Calculated properties

compound & system & functional & remark & result \\
\hline
reaction Ru(acac)(CO)* → Ru(CO)* + acac* on Ru/Si-terminated CsCl-type RuSi(110) & acac: acetylacetonate & rev-vdW-DF2 & this method puts whole depositions too far uphill & ΔE$_{rxn}$ (species adsorbed separately) 0.95 eV \\
interstitial C at the RuAl(110)/Ti(0001) coincidence interface & one solute atom per 1.26 nm², matched at 10:18 surface cells, rotated by 5.3°, Ti strained by -2.2% and -4.2% & RPBE & the same calculation in r2SCAN missed its lab check; an idealized interface, with no sites tried inside the Ti; a lower, rearranged form isn't counted; the conductor would break within itself first & Rice-Wang ΔW$_{sep}$ per solute, solute retained on the cleaved Ti surface (< 0 embrittling) 0.02 eV \\
gaseous ZnMe(NSi2H6)⁻ & doublet, anion of: (disilylamido)(methyl)zinc & ωB97X-D3(BJ) & - & net atomic charge of zinc in the Hirshfeld scheme 0.11 e; sum of Hirshfeld atomic charges over the CH3 ligand -0.38 e; Hirshfeld charge on the disilylamido ligand -0.73 e; Hirshfeld spin population ρ$_{spin}$(Zn) 0.69; CH3 spin population (Hirshfeld) 0.13; Hirshfeld spin population on the disilylamido ligand 0.17 \\
clean Cu(111) & ordered monolayer of the alkyne C6H10 (R-C≡CH → RCC* + ½ H2, R = butyl), 4.55 molecules per nm², 1 per cell & rev-vdW-DF2 & - & count of tail torsion angles in the gauche state 0 per cell; avg. no. of bonds to substrate 3 per molecule; mean bond length between adsorbate C and surface Cu 2.04 Å \\
a-InGaZnO (In:Ga:Zn = 10:1:1) & O atom (bonded to 4 In; 3.02 Å from the defect) (the lower in coupling of 2 such) at an O vacancy (charge +2; the missing O was bonded to 4 In; nearest metals In at 2.1 Å, In at 2.3 Å, In at 2.7 Å, In at 2.9 Å and In at 3.2 Å) & DFT (r2SCAN) & such values missed their lab check; a learned potential made the glass & nuclear quadrupole coupling constant C_Q of ¹⁷O -2.52 MHz; η (EFG) 0.56 \\
bare Ru(0001) & surface Ru atom (bonded to 9 Ru, and to Si of the adsorbate; level with the adsorbate-free surface's top heavy atom; one of 2 alike) beside reacted SiI4 (split into Si (on Ru) and 4 × I (on Ru)), coverage 0.99 per nm² & r2SCAN+rVV10 & other products may be lower & shortest Ru–Ru bond length 2.57 Å; maximum Ru–Ru bond length 2.82 Å; Ru–Si bond length to the adsorbate 2.30 Å \\
a-InGaZnO (In:Ga:Zn = 2:1:3) & In atom (neighbours O at 2.09, 2.13, 2.15, 2.15 and 2.23 Å; nearest metal Zn at 3.01 Å; 4.16 Å from the defect) at an O vacancy (charge +1; the missing O was bonded to 2 In, 1 Ga and 1 Zn; nearest metals In at 2.4 Å, In at 2.4 Å, Zn at 2.5 Å, Ga at 2.7 Å and Ga at 3.2 Å) & LAK on r2SCAN geometries & a learned potential made the glass; it may ionize in a larger cell; this form is never the stable one in HSE06 & N$_s$↑ − N$_s$↓ in the atom's PAW sphere 0.002 electrons; p-orbital spin population in the atom's PAW sphere 0.001 electrons; on-site d spin population (PAW sphere) 0.001 electrons \\
alpha-cristobalite SiO$_2$ (101) surface carrying 4.9 × 10¹⁴ single silanols/cm² & gain peak (mostly the antisymmetric deformation of CH3 bonded to C) in the infrared difference spectrum (after less before, reacting groups only, field normal to the surface, 20 cm-1 line width) of the step O-H* + Si(nPr)Cl3 → O-Si(nPr)Cl2* + HCl, 1.6 nm² cell & r2SCAN+rVV10 & such values missed their lab check in r2SCAN+rVV10; the product may have lower forms & harmonic normal-mode frequency 1492 1/cm \\
layered hexagonal phase of GaN containing beryllium at 16.7% and tin at 16.7% of the cation sites, constrained to stay flat & stress-free, one quasi-random Ga32Be8Sn8N48 cell & r2SCAN+rVV10 & - & effective coordination number of nitrogen 3.2; average length of bonds to N 1.895 Å \\
an isolated pair of neutral Cl and V atoms & lowest electronic state found, the interaction energy over the bare nuclei's repulsion & scalar-relativistic r2SCAN & not checked against measurements; r2SCAN's free V atom has a configuration that isn't the lowest in CCSD(T) & φ(r = 0.8 Å) 0.0259; φ(r = 0.9 Å) 0.0177; φ(r = 1 Å) 0.0123; φ(r = 1.1 Å) 0.00892; φ(r = 1.2 Å) 0.00624; φ(r = 1.3 Å) 0.00417 \\
the aqueous equilibrium [Fe(C5H7O2)(H2O)4]²⁺ ⇌ [Fe(C5H7O2)(OH)(H2O)3]⁺ + H⁺ & ligand, in any protonation state: acetylacetonate & LC-ωPBE-D3(BJ)/SMD//B3LYP-D4 with no outer waters and a literature proton hydration energy & the same calculation in ωB97M-V/SMD missed its lab check; the method's mean absolute error on like measurements is 4.1 log units & −log K$_a$ at 25 °C 0.3 \\
excess In atom dissolved in fluorosilicate glass (SiOF) at 7% F & charge +2, Fermi level at mid-gap, mean over cells' lowest sites & HSE06 on r2SCAN geometries & not checked against measurements; the glass is a bond-switching model & incorporation energy relative to an isolated In atom 1.17 eV \\
O vacancy with added Cl near the interface of orthorhombic Hf0.5Zr0.5O2(100) on amorphous SiO2 & 0.3 Å into the orthorhombic Hf0.5Zr0.5O2 from interface 1 & HISS & one site in one model; includes a wider rearrangement of the stack; not checked against measurements & passivation reaction energy (negative if exothermic) exchanging atoms with Cl2 molecules (Fermi level at mid-gap of orthorhombic Hf0.5Zr0.5O2) -0.78 eV; passivation reaction energy (negative if exothermic) from HCl, releasing 1/2 H2 (Fermi level at mid-gap of orthorhombic Hf0.5Zr0.5O2) 0.23 eV \\
borophosphosilicate glass with three B and two P to 14 Si (modelled as Si28B6P4O75) & reaction P=O + H2O → P(OH)-OH of one molecule with one P=O bond, at one 1.45 Å bond picked as typical, with the attacked P bonded to O at 1.45, O at 1.57, O at 1.57 and O at 1.58 Å, and the double bond's O to P at 1.45 Å, the 2nd of 2 such & r2SCAN on r2SCAN+rVV10 geometries & the same calculation in r2SCAN+rVV10 missed its lab check on reaction energies; the glass is a bond-switching model & reaction energy relative to the gas-phase molecule and the pristine glass (negative = exothermic) 0.17 eV \\
hydroxylated m-ZrO$_2$($\bar{1}$11) with 4.5 × 10¹⁴ bridging OH/cm² & reaction HfCl4 → HfCl3* + Cl*, 1.33 nm² cell & r2SCAN+rVV10 & this method missed its lab check on barriers; an unconfirmed saddle; includes a rearrangement of the surface; the saddle may be that of another motion & activation barrier from the adsorbed state 1.35 eV \\
single gas-phase pair of neutral K and Rh atoms & lowest electronic state found, relative to the separate atoms & scalar-relativistic CCSD(T) & not checked against measurements & pair interaction energy at an interatomic distance of 1.4 Å 17.12 eV; pair interaction energy at an interatomic distance of 1.5 Å 10.11 eV; pair interaction energy at an interatomic distance of 1.6 Å 5.666 eV; pair interaction energy at an interatomic distance of 1.8 Å 1.318 eV; pair interaction energy at an interatomic distance of 2 Å -0.045 eV \\
gas-phase reaction HfCpCl3 + SiH3OH → Hf(OSiH3)Cl3 + CpH & second reactant: a molecular model of a lone silanol, in its smallest model; surface modeled: silica & transition-state theory with Eckart tunneling on PW6B95-D3(BJ)//ωB97X-D3(BJ) & not checked against measurements & log10 k at 100 °C (high-pressure limit, k in cm³ molecule⁻¹ s⁻¹) -25.2; log10 k at 200 °C (high-pressure limit, k in cm³ molecule⁻¹ s⁻¹) -23.2; log10 k at 300 °C (high-pressure limit, k in cm³ molecule⁻¹ s⁻¹) -21.8; log10 k at 400 °C (high-pressure limit, k in cm³ molecule⁻¹ s⁻¹) -20.8 \\
3-atom Co cluster on Si(100)-(2×1):H with one H on each dimer atom & lowest form found, including any reaction with the surface & r2SCAN+rVV10 & this method missed its lab check; an atom lies within the surface; it reacts with the surface, and a lower structure may well be missing & average adatom–adatom binding energy per atom of the cluster, isolated-adatom reference (positive = attractive) 0.20 eV; binding energy per atom relative to free atoms (positive = bound) 3.69 eV \\
reaction cyclo[C(CHCH3)CHCHCHCH]* → cyclo[C(CH)CHCHCHCH]* + CH3* on Ni-terminated δ-Ni2Si(100) (axes b < a < c) & - & rev-vdW-DF2 & - & d$_{TS}$(C–C) of the breaking bond 2.15 Å; magnitude of the TS imaginary frequency with the slab atoms held fixed 304 1/cm; net QTAIM charge on the adsorbate in the transition state -0.54 e; change in forward activation energy on including zero-point energy -0.09 eV \\
SiH$_3$OH(ads) → SiH$_2$OH(ads) + H(ads) on Si-terminated Mo$_5$Si$_3$(110) & - & optB88-vdW//rev-vdW-DF2 & the same calculation in rev-vdW-DF2 missed its lab check; only an estimate, as no saddle converged & activation energy from the adsorbed reactant 0.27 eV; E$_a$,app (from the gas-phase reactant) -0.97 eV \\
M-phase (P21/c) HfO$_2$ ($\bar{1}$11) film with 6 layers of metal ions and vacuum on both sides & bare, doped with 2 N for O and 1 O vacancy per 44 Å² cell, dopants in the outermost cation layer & r2SCAN on r2SCAN+rVV10 geometries & the same calculation in r2SCAN+rVV10 missed its lab check & dopant segregation energy with respect to the film centre (negative if favourable) -0.551 eV per N \\
Σ25 [001](430) symmetrical tilt grain boundary in face-centered cubic silver & - & DFT (r2SCAN) & not checked against measurements; may depend on the cell's size & interfacial work of separation 1.80 J m-2 \\
loss of one I atom from adsorbed AlClI to the Al/Co-terminated CoAl(110) surface, leaving AlCl* and I* & - & harmonic transition-state theory on optB88-vdW//rev-vdW-DF2 & the same calculation in rev-vdW-DF2 missed its lab check on barriers & log10 of the reverse rate constant in s⁻¹ at 300 °C, per site at unit coverages 9.6 \\
amorphous In-Zn mixed oxide with a molar In-to-Zn ratio of 1:3 & O atom (bonded to 1 In and 4 Zn; 3.02 Å from the defect) at an O vacancy (charge 0; the missing O was bonded to 2 In and 2 Zn; nearest metals Zn at 1.5 Å, In at 1.9 Å, In at 2.4 Å, Zn at 2.6 Å and Zn at 3.0 Å) & HSE06 on r2SCAN geometries & such values missed their lab check; a learned potential made the glass; it may ionize in a larger cell; includes a lasting rearrangement of the glass; the sign means little, as η is near 1 & nuclear quadrupole coupling constant C_Q of ¹⁷O -3.62 MHz \\